DFT results

Within HSE06 hybrid DFT, a sheet of orthorhombic InPbClI2 in Cmcm, orthorhombic (2L) is found to have an ionization potential of 5.82 eV.
A sheet of Pt5Se7Te3 in Cm (1 layer) was studied in rVV10 (remark: doubtful), where its ionization potential equals 5.58 eV.
Within r²SCAN+D3(BJ)-ATM, the (1 1 1) face of cubic Ca2RuH6 (calcium ruthenium hydride) in Fm-3m, cubic (8.2-Å-thick slab) is found to have an ionization potential of 4.05 eV.
The (10-11) face of trigonal Rb2Sb2Al2O7 in P-3m1, trigonal (12.7-Å-thick slab) was studied in HSE06 hybrid DFT, where its ionization potential equals 5.47 eV.
Within DFT-LDA, a sheet of HfZrTi2S8 in C2/m (2 layers) is found to have an ionization potential of 6.24 eV.
The (0 1 0) face of monoclinic ScNbO4 (scandium niobium oxide) in C2/c, monoclinic (10.5-Å-thick slab) was studied in DFT (PBEsol) (remark: doubtful: the cells may differ in a second way, such as a distortion that only some of them made, so their differences needn't come from the stated change), where its ionization potential equals 6.65 eV.
The (1 0 0) face of tetragonal Mg2Cd3S5 (magnesium cadmium sulfide) in I-4m2, tetragonal (4.1-Å-thick slab) was studied in WC, where its ionization potential equals 6.13 eV.
Within r²SCAN+SOC, the (0 1 0) face of monoclinic InGa3N2Sb2 in Cm, monoclinic (3.8-Å-thick slab) is found to have an ionization potential of 5.29 eV.
Within sX-LDA, the (1 1 0) face of monoclinic Ba2Ti3Se8 (barium titanium selenide) in C2/m, monoclinic (19.8-Å-thick slab) is found to have an ionization potential of 5.06 eV.
The (0 1 0) face of monoclinic In5N2P3 in Cm, monoclinic (3.9-Å-thick slab) was studied in r²SCAN+D4, where its ionization potential equals 5.64 eV.
Substitutional Ni on the Li site in a sheet of LiH2N (doped with 8.33% nickel) was studied in HSE12s (remark: doubtful), where its ionization potential equals 4.80 eV.
The (10-11) face of rhombohedral GeSb2Se2Te2 in R-3m, rhombohedral (10.6-Å-thick slab) was studied in r2SCAN meta-GGA, where its ionization potential equals 4.60 eV.
A sheet of orthorhombic AuInTe2 (gold indium telluride) in Pccm, orthorhombic (4L) was studied in rVV10, where its ionization potential equals 5.27 eV.
Within DFT (PBEsol), the (100) surface of GaAlN2 in Pca21 (8.2 Å film) is found to have an ionization potential of 5.72 eV.
A sheet of monoclinic Hf2Sn3S9Se in Cm, monoclinic (2L) was studied in DFT-LDA, where its ionization potential equals 6.38 eV.
The (100) surface of AgZn2AlSe4 in I-42m (8.6 Å film) was studied in HSE06 hybrid DFT, where its ionization potential equals 6.32 eV.